Calculated properties

Within r2SCAN, ZrTaRu2 (P4/mmm) is found to have a mean Bader basin volume (Zr) of 12.3 Å³, a mean Bader basin volume (Ta) of 14.5 Å³ and a mean Bader basin volume (Ru) of 19.5 Å³. Within r²SCAN+rVV10, C14H6BiClN2O4 (P-1) is found to have a quadrupole coupling size (Cl) of 31.3 MHz and a highest NQR line (Cl) of 15.6 MHz. SnBeNa2As2 (P3m1) was studied in HSE06, where its calculated least direct gap equals 1.49 eV, its calculated band gap with spin-orbit coupling equals 0.89 eV and its calculated least direct gap with spin-orbit coupling equals 1.34 eV. Within r2SCAN, Sc4NiSi8 (Pmm2) is found to have an interband ε2 (0.5 eV) of 74, an interband ε2 (0.75 eV) of 45, an interband ε2 (1 eV) of 31, an interband ε2 (1.25 eV) of 20, an interband ε2 (1.5 eV) of 18 and an interband ε2 (2 eV) of 21.